Calculated properties

At the hybrid DFT (HSE06) level, Li2C2O4·10H2O (space group C2/m) shows a computed minimum direct band gap of 5.43 eV.